Simulation summary

Ru(0001) (clean surface), tricarbonyl(trimethylenemethane)ruthenium adsorbed on a full inhibitor layer of benzoic acid (bound by PhCOOH → C7H5O2* + ½ H2; 1.9 per nm²), less one molecule per cell,, A = 1.57 nm², P = 10 Pa / transition-state theory on optB88-vdW//r2SCAN+rVV10 (remark: not checked against measurements; with estimated vibrations) / log10 of the equilibrium fractional coverage by the intact molecule, ignoring reactions (250 °C): 0.0
amorphous HfO2 with 6.7 OH per nm², trimethylgallium adsorbed on a full inhibitor layer of butanethiol (bound by BuSH + OH* → C4H9S* + H2O; 3.3 per nm²), less one molecule per cell,, 1.19 nm² cell, gas at 10 Pa / transition-state theory on HSE06-D3(BJ)//r2SCAN+rVV10 (remark: not checked against measurements; one patch of a glass that a learned potential made; with estimated vibrations) / log10 of the equilibrium fractional coverage by the intact molecule, ignoring reactions (250 °C): -4.8
amorphous SiO₂ with 4.1 OH per 100 Å² of surface, HfCl4 adsorbed on a full inhibitor layer of (tert-butyl)(dimethylamino)dimethylsilane (bound by SiMe2(tBu)(NMe2) + H* → SiC6H15* + C2H7N; 2.1 per nm²), A = 1.45 nm², P = 10 Pa / transition-state theory on r2SCAN+rVV10 (remark: not checked against measurements; one patch of a glass that a learned potential made; the slab has a lower form; with estimated vibrations) / log10 of the equilibrium fractional coverage by the intact molecule, ignoring reactions (250 °C): -6.1
clean TiN(100), trimethylgallium adsorbed on a full inhibitor layer of aniline (bound by aniline → C6H6N* + ½ H2; 4.5 per nm²), A = 1.78 nm², P = 10 Pa / transition-state theory on r2SCAN+rVV10 (remark: not checked against measurements; with estimated vibrations) / log10 of the equilibrium fractional coverage by the intact molecule, ignoring reactions (250 °C): -8.1
Cu(111) (clean surface), AlCl3 adsorbed on a full inhibitor layer of aniline (bound by aniline → C6H6N* + ½ H2; 5.4 per nm²), less one molecule per cell,, A = 1.48 nm², P = 10 Pa / transition-state theory on rev-vdW-DF2//r2SCAN+rVV10 (remark: not checked against measurements; it binds more strongly between the inhibitors; rates may be too high at low temperature; with estimated vibrations) / log10 of the equilibrium fractional coverage by the intact molecule, ignoring reactions (250 °C): -4.5
W(110) (clean surface), tetrakis(dimethylamido)zirconium adsorbed on a full inhibitor layer of aniline (bound by aniline → C6H6N* + ½ H2; 2.7 per nm²), less one molecule per cell,, A = 1.48 nm², P = 10 Pa / transition-state theory on rev-vdW-DF2//r2SCAN+rVV10 (remark: not checked against measurements; its electronic state is in doubt; with estimated vibrations) / log10 of the equilibrium fractional coverage by the intact molecule, ignoring reactions (250 °C): -7.7
bare (010) surface plane of NiSi (Pnma indexing, shortest cell edge along b), MoO2Cl2 adsorbed on a full inhibitor layer of (dimethylamino)trimethylsilane (bound by SiMe3(NMe2) → SiC5H14N* + ½ H2; 0.9 per nm²), A = 1.13 nm², P = 10 Pa / transition-state theory on rev-vdW-DF2//r2SCAN+rVV10 (remark: not checked against measurements; the slab has a lower form; with estimated vibrations) / log10 of the equilibrium fractional coverage by the intact molecule, ignoring reactions (400 °C): 0.0